DFT results

r2SCAN+U run on ZrTiVO6 (C2) finished: magnetization M = 0.11 μ_B/atom
r2SCAN meta-GGA run on Ca8La12Fe8AgC12Sb7 (Fm-3m) finished: magnetization M = 0.00 μ_B/atom
r2SCAN meta-GGA run on Au3IrOF4 (P-1) finished: magnetization M = 0.00 μ_B/atom
r2SCAN+rVV10 run on LiYZrON2 (#160) finished: magnetization M = 0.00 μ_B/atom
HSE06 hybrid DFT run on BeNiO2 (#10) finished: magnetization M = 0.00 μ_B/atom
r2SCAN+U run on CuMn(CO3)2 (#14) (remark: the magnetic order is undecided) finished: magnetization M = 0.00 μ_B/atom
r2SCAN meta-GGA run on Fe5Si2S (#139) (remark: the magnetic order is undecided) finished: magnetization M = 1.14 μ_B/atom
r2SCAN meta-GGA run on KLaGe (#62) finished: magnetization M = 0.00 μ_B/atom
optB86b-vdW run on MgZnScAlSe5 (#160) finished: magnetization M = 0.00 μ_B/atom
r2SCAN+rVV10 run on Hg2GeBi4 (#111) finished: magnetization M = 0.00 μ_B/atom
r2SCAN meta-GGA run on MnAg2Au2 (#12) finished: magnetization M = 0.87 μ_B/atom
r2SCAN meta-GGA run on Co4MnSe8 (#216) finished: magnetization M = 0.23 μ_B/atom